crystal  case  theory  remark  average ECN of Si  ⟨d_bond⟩ of Si [angstrom]  average atoms-in-molecules (AIM) charge on silicon [e]  average change in the vectors between bonded atoms far from any dopant [angstrom]
Pca2_1 ZrO2 (010) slab in vacuum (6 cation layers)  spontaneous polarization along c, 2×1 cell, bare surfaces, 1 Zr replaced by Si per 54 Å² cell, dopants at the slab centre  r2SCAN+rVV10  not checked against measurements  4.9  1.737  3.21  0.16